DFT results

AuCu3-type ScIn$_{3}$, neutral point defect Vac$_\text{Sc}$, 32-atom simulation cell by DFT-PBEsol => mean outward shift of the defect site's first shell of neighbours -0.063 Å, largest shift of a host atom 0.063 Å
tetragonal FeCoPd (I4mm, No. 107), (100) slab, d$_{slab}$ = 4.3 Å by DFT-PBE => mean distance to the nearest neighbour 2.416 Å, distance between the film's outermost nuclei 3.407 Å, shortest distance between two atoms 2.270 Å
monoclinic Ge$_{4}$SSe$_{3}$ (Pm, No. 6) by r2SCAN+rVV10 => formation energy -0.24 eV per atom
monoclinic HfSSe (C2/m, No. 12), two-dimensional crystal, 1-layer slab by GLLB-SC => calculated band gap 1.37 eV
LaCo2Ge (R-3m) by SevenNet-0 (machine-learned potential) => formation energy -0.41 eV per atom
trigonal TaMoN$_{2}$ (P-3m1, No. 164), neutral point defect C$_\text{i}$, 32 atoms per supercell, pure elements as reference by DFT-r2SCAN (remark: doubtful: it includes the strain energy of another functional's geometry) => formation energy 3.44 eV
trigonal Al$_{2}$NP (P3m1, No. 156), (11-20) slab, d$_{slab}$ = 6.9 Å by PET-OMAD-S+D3(BJ) (machine-learned potential) => surface energy 0.84 J/m²
LaBO$_{3}$, slab model of the (010) surface, approximately 8 Å thick, with Se on the outermost O sites by WC => ionization energy 4.96 eV